First-principles data

Within HSE06, KCe2I6 [P-31m, trigonal] is found to have a computed lowest direct bandgap of 0.82 eV.

Within r2SCAN, La3Cu3Zn8 [Immm, orthorhombic] is found to have an abs. cross section per particle volume (small sphere in water, 400–700 nm) of 19 μm²/μm³ and an abs. cross section per particle volume (small sphere in water, 700–1350 nm) of 4.2 μm²/μm³.

ordered W0.4Mo0.6 [I4/mmm, tetragonal] was studied in r2SCAN, where its average QTAIM atomic volume of W equals 16.6 Å^3 and its average QTAIM atomic volume of Mo equals 15.2 Å^3.

CaCuSi [Imm2, orthorhombic] was studied in r2SCAN, where its ħω_p equals 3.34 eV, its rms Fermi velocity ⟨v_F²⟩^(1/2) equals 4.92 ×10⁵ m/s, its product of electrical resistivity ρ and carrier mean free path λ equals 23.4 ×10⁻¹⁶ Ω m², its smallest principal plasma frequency equals 2.42 eV, its largest intraband plasma frequency equals 4.39 eV and its ρλ along the most favorable axis equals 13.3 ×10⁻¹⁶ Ω m².

Within r²SCAN+U, NiWO4 [P21/c] is found to have a number of 3d electrons per nickel atom in filled states of 8.2, an occupied Ni 3d band center relative to the valence band maximum of -2.59 eV, a number of 5d electrons per tungsten atom in filled states of 3.0, an occupied W 5d band center relative to the valence band maximum of -4.92 eV, a number of 2p electrons per oxygen atom in filled states of 4.9 and an occupied O 2p band center relative to the valence band maximum of -3.28 eV.

La3InSb [Fmmm, orthorhombic] was studied in r²SCAN+rVV10, where its net magnetization equals 0.22 μB per atom.

Within r²SCAN+rVV10, Bi3Te2Se [P-3m1, trigonal] is found to have a L* (CIELAB colour) of 83, a CIELAB a* (+ red, − green) of -2, a yellowness (b*) of -5 and a CIELAB chroma of 5.

Within r²SCAN shifted to the HSE06 gap, ordered Ga1.5Al0.5O3 [R-3, rhombohedral] is found to have a refractive index for 589 nm light polarised normal to the c axis of 1.89 and a real part of the refractive index for E ∥ c at 589 nm of 1.87.

Within r2SCAN, Rb2ScIO6 [R-3m, rhombohedral] is found to have a conduction-band density-of-states effective mass of 2.5 m_e, an effective density of states for electrons at T = 300 K of 9.8e+19 per cm³, an energy separation between the two lowest conduction bands of 1.29 eV, a hole effective mass mh* of 5.6 m_e, a mdh* of 4.8 m_e and an effective density of states at the valence band edge at 300 K of 2.6e+20 per cm³.

Ruthenium-99 Mössbauer spectra of ScNiRu [Imma, orthorhombic] was studied in r2SCAN, where its Ru isomer shift δ (vs. Ru metal) equals 0.24 mm/s, its eQV_zz(Ru) equals -0.50 mm/s, its Vzz(Ru) equals -6.45 ×10²¹ V/m² and its asymmetry parameter of the electric field gradient at Ru equals 0.72.

RbGd2CuSeS3 [Cmcm, orthorhombic] was studied in r2SCAN, where its avg. Bader charge (Rb) equals 0.81 e, its avg. Bader charge (Gd) equals 1.91 e, its avg. Bader charge (Cu) equals 0.41 e, its avg. Bader charge (Se) equals -1.10 e and its avg. Bader charge (S) equals -1.31 e.

cobalt [Fm-3m, cubic] was studied in r2SCAN, where its ΔHf equals 0.00 eV/atom. In the lab, it shows a formation enthalpy of 0.11 kcal/mol (β, fcc, 298 K, relative to hexagonal α-Co).